Ti<sub>5</sub>Fe<sub>3</sub> (Immm, no. 71) / DFT (r2SCAN) / shear elastic modulus 74 GPa / elastic modulus 174 GPa
Cs<sub>2</sub>LiBiF<sub>6</sub> (Fm-3m, no. 225) / DFT (r2SCAN) / net magnetization 0.00 μ_B/atom